Calculations on the reaction Sb(CH3)3(g) → Sb(CH3)2* + CH3* (dissociative adsorption; Sb(CH3)2 goes to the P atom and CH3 to the Ga atom) at two bonded surface atoms (bare Ga and bare P) on clean (110) GaP (simulation box cross-sectional area: 1.25 nm2) with r²SCAN+rVV10 (remark: charges from the smooth valence density) yield a Bader charge on the reacting P atom in the transition state of -0.87 e, a Bader charge on the reacting Ga atom in the transition state of 0.95 e, a Bader charge on the reacting Sb atom in the transition state of 1.13 e and a Bader charge on the reacting C atom in the transition state of -0.41 e.